DFT results

r2SCAN+U+rVV10 gives CuVMoO6(11-1) in #2 a surface energy σ of 0.70 J/m2.
r2SCAN+D4 gives LaI2 (lanthanum diiodide) in #164 (remark: the magnetic order is undecided) a maximum atomic magnetic moment μ_max of 0.05 Bohr magnetons, a saturation magnetisation μ_0M_s of 0.01 T, an absolute spin polarisation at the Fermi level of 8 % and a min(E_non-FM) − E_FM of 0.4 meV per magnetic atom.
DFT-r2SCAN gives MnFe5Si4 in #63 a ρ of 6.21 g/cm³, a decomposition energy ΔE_d (compound minus competing phases) of 96 meV/atom, an E_coh per atom of 4.71 eV atom⁻¹ and a density of states at the Fermi energy of 0.45 per eV per atom.
r2SCAN+rVV10 gives GaTeI in #62 a V/N of 34.9 Å³ per atom.
r2SCAN+rVV10 gives CsAgI2 in #129 a ρ of 4.96 g/cm³ and an E_coh per atom of 2.74 eV atom⁻¹.
DFT-r2SCAN predicts that Lu5Pd2Au in #130 has a modulus of rigidity (G) of 18 GPa and a Young's modulus of elasticity of 51 GPa.
r2SCAN+rVV10 gives GaBi in P-3m1 an enthalpy of formation of 0.16 eV atom⁻¹.
r2SCAN+rVV10, averaged at 300 K gives InAsO4 (indium orthoarsenate) in #14 an average effective mass of holes of 4.46 m₀.